Computed values

Within DFT (r2SCAN), ScRh2P2 (I4/mmm) is found to have a D(E$_F$) of 0.41 per eV per atom. Pd$_{14}$RhMg (Amm2) was studied in DFT (r2SCAN), where its D(E$_F$) equals 1.10 per eV per atom. AlHg$_2$CuS$_4$ (I$\bar{4}$) was studied in DFT (r2SCAN), where its Pugh's ratio B/G equals 2.98, its longitudinal wave velocity equals 4.18 km s⁻¹, its speed of sound (transverse waves) equals 2.01 km s⁻¹, its Debye velocity equals 2.26 km s⁻¹, its Debye temperature θ$_D$ equals 241 K and its κ$_{min}$ equals 0.58 W/m·K. Ag$_3$CuPd$_4$ (I4/mmm) was studied in DFT (r2SCAN), where its unscreened Drude plasma frequency ħω_p equals 6.79 eV, its smallest eigenvalue of the unscreened plasma frequency tensor equals 6.43 eV, its LSPR quality factor −ε′/ε″ (λ = 633 nm) equals 0.50, its solar energy absorption of an opaque layer equals 34 %, its luminous transmittance T$_{lum}$ for a 10 nm thin film equals 32 % and its hyperbolic bandwidth equals 0.00 eV.